DFT results

Calculations on Na on Hg's site in HgCd2S3 [Cc] with r²SCAN+rVV10, against HSE06's band edges yield a donor transition level below the conduction band minimum of 1.39 eV, an acceptor CTL w.r.t. VBM of 0.13 eV and a depth of the defect's deepest level from the nearer band edge of 0.13 eV.
With r²SCAN, we obtain for the (111) surface of TaPt6Al [P4/mmm] a surface energy γ of 2.11 J m⁻².
With HISS, we obtain for HfSnO4 [P2/c] a calculated HISS band gap of 6.28 eV and a calculated Eg^dir − Eg (HISS) of 0.03 eV.
With PET-MAD, we obtain for Hf3AlN [Cmcm] (temperature: 1200) a CTE anisotropy Δα (max − min over a, b and c) between 300 K and 1200 K, from MD using a universal MLIP of 1.9 10⁻⁶/K.
With HSE06, we obtain for Pr3AsS5Cl2 [Cc, No. 9] (remark: 4f levels left out) a calculated direct band gap of 3.13 eV and a calculated SOC-corrected band gap of 3.11 eV.
Calculations on the (101) surface of BaLaCuTe3 [Pnma] with r²SCAN+rVV10 yield an electron affinity (semilocal DFT) of 4.26 eV and a semilocal ionization energy of 5.26 eV.
Calculations on an Y5Ge3(0001) slab [P63/mcm, No. 193] with BEEF-vdW, on RPBE's structures yield a BEEF-vdW oxygen adsorption energy E_ads of -3.54 eV.
Calculations on Co3NiSi8 [Pm-3m, No. 221] with r²SCAN yield a volume per atom of 12.5 Å^3/atom.